{"formula": "Cu2MnTiS4", "sg": "Fmm2", "xc": "SevenNet-0+D3(BJ) (machine-learned potential)", "G_VRH [GPa]": 10.09, "Hill-averaged Young's modulus [GPa]": 28.73, "maximum zone-centre phonon frequency ω_max of the modelled cell [cm-1]": 411.2, "Poisson's ratio (Voigt–Reuss–Hill average)": 0.423, "longitudinal sound velocity vl (polycrystalline) [km s⁻¹]": 4.331, "polycrystalline transverse sound velocity [km s⁻¹]": 1.579}
{"formula": "Ir₄AgCu", "sg": "Amm2", "xc": "PET-OMat-S (machine-learned potential)", "G_VRH [GPa]": 91.61, "Hill-averaged Young's modulus [GPa]": 243.1, "Poisson's ratio (Voigt–Reuss–Hill average)": 0.327, "longitudinal sound velocity vl (polycrystalline) [km s⁻¹]": 4.474, "polycrystalline transverse sound velocity [km s⁻¹]": 2.270, "elastic-constant Debye temperature TD [K]": 309.7}
{"formula": "H₄Hg₂N₂BrCl", "sg": "Pmm2", "case": "(001) in-plane biaxial strain of +1.2%", "xc": "PET-OMAD-S (machine-learned potential)", "strain energy [meV atom⁻¹]": 0.541, "average in-plane stress (tensile positive) [GPa]": 0.439}
{"formula": "BaEr₂MnO₅", "sg": "Immm", "xc": "PET-OMat-S (machine-learned potential)", "wavenumber of the lowest-lying optical phonon at the Brillouin zone centre (negative if imaginary) [cm-1]": -51.24}